With r²SCAN, we obtain for tetragonal Fe2CoPtN (space group P4/mmm) an ε_2^inter(3 eV) of 15 and an ε_2^inter(5 eV) of 12.
With r²SCAN, we obtain for Ba2VS3F2 (space group Pnma) a valence band effective density of states N_v at 300 K of 1.5e+21 cm^-3, a spacing between the uppermost valence band and the next one of like spin of 0.00 eV and a splitting between the highest spin-up and highest spin-down valence states of 1.19 eV.
With r²SCAN, we obtain for cubic TiV2O7 (space group Pa-3) an average Bader volume per Ti atom of 6.8 Å3, an average Bader volume per V atom of 7.8 Å3 and an average Bader volume per O atom of 18.0 Å3.
Calculations on orthorhombic RbLuCuTe3 (space group Cmcm) with r2SCAN+rVV10 yield an electronic density of states N(E_F) with SO coupling of 0.37 per eV per atom.
Calculations on tetragonal Sc4Ir5Al (space group P4/mmm) with r²SCAN yield an ε_2^inter(0.5 eV) of 84, an ε_2^inter(0.75 eV) of 70, an ε_2^inter(1 eV) of 70, an ε_2^inter(1.25 eV) of 38, an ε_2^inter(1.5 eV) of 23 and an ε_2^inter(2 eV) of 16.
With r2SCAN+rVV10, we obtain for triclinic Au2(Se6)(AsF6)2 (space group P-1) an effective hole mass along a direction 16° from the a axis of 3.0 m_e and a hole mass m_h at 13 degrees from [1−10] of 11 m_e.
Calculations on orthorhombic La6AlGe2 (space group Immm) with r²SCAN yield a G-modulus of 24.7 GPa, a Young's modulus (Y) of 61.8 GPa, a Poisson coefficient of 0.25, a mass density of 5.94 g/cm³, a K of 41.0 GPa and a universal anisotropy index A^U of 0.04.
With r²SCAN, we obtain for monoclinic KCu2(SO4)2(OH)2 (space group C2/m) a sulfur 3p occupation number per atom of 1.2, an occupied S 3p band centre relative to the VBM of -6.70 eV, an oxygen 2p occupation number per atom of 4.9 and an occupied O 2p band centre relative to the VBM of -3.64 eV.
With r²SCAN, we obtain for orthorhombic Cu3AsSe2S2 (space group Fmm2) a maximum ρλ over the transport axes of 99.7 ×10⁻¹⁶ Ω m².
Calculations on tetragonal Ag2CdSiTe4 (space group I-42m) with HSE yield a computed E_gap of 1.11 eV.
With HSE, we obtain for monoclinic Ba2CePaN4 (space group P2/m) a computed E_gap of 0.00 eV.
With r2SCAN+rVV10, we obtain for tetragonal BaAu2S2 (space group I41/amd) a ΔE(VB1–VB2) of 0.00 eV.